First-principles data

optPBE-vdW run on karrooite (MgTi2O5) in Cmcm, Sb substituting for Ti, 1 in 12 finished: computed largest energy gap near the Fermi level = 2.924 eV, computed ε(lowest unoccupied) − ε(highest occupied) = 0.000 eV [observed: undoped MgTi2O5 (pseudobrookite, Cmcm): band gap 3.4 eV]
r2SCAN run on Fe-Co-Pd-Ni compound FeCoPdNi in P4mm, (110) slab, 5.4 Å thin film finished: vacuum work function = 4.62 eV